HSE06, on r2SCAN's cells predicts that TmAl3C3 (P63/mmc) (remark: 4f levels left out) has a pressure derivative of the HSE06 energy gap of -9.5 meV per GPa and a volume deformation potential a_V of the HSE06 gap of 1.65 eV.

HSE06, on r2SCAN's cells predicts that rhodium(III) sulfide (R-3c) has a pressure derivative of the HSE06 energy gap of -2.3 meV per GPa and a volume deformation potential a_V of the HSE06 gap of 0.35 eV.